compound	symmetry	case	functional	remark	result
Ga3Al2N2P3	I-4m2	(100) surface, 5.4 Å film	MACE-MPA-0 (machine-learned potential)	doubtful: the cells may differ in a second way, such as a distortion that only some of them made, so their differences needn't come from the stated change	surface energy 0.85 J/m²
SrCa2Te3	Immm, #71	-	PET-OMat-S+D3(BJ) (machine-learned potential)	without LO-TO splitting	highest zone-center phonon frequency 187 cm⁻¹
URu2Si2	C2/m, #12	-	DFT-PBEsol	-	lattice constant a 5.793 Å; lattice constant b 9.475 Å; lattice constant c 4.099 Å
MgSn2O5	Cmc21, #36	-	DFT-PBEsol	-	formation energy -1.95 eV per atom